Computed values

Crystal, Space group, Functional, Remark, Result
rubidium lutetium beryllium selenide RbLuBeSe₃, "Cmcm, orthorhombic", HSE06, -, theoretical direct band gap 3.07 eV; theoretical band-gap energy (incl. SOC) 2.88 eV
Bi₂SmO₄Cl, "P4/mmm, tetragonal", HSE06, 4f levels left out, "theoretical direct band gap 2.73 eV; theoretical band-gap energy (incl. SOC) 2.16 eV; theoretical direct gap E_g,dir with spin-orbit coupling included 2.59 eV"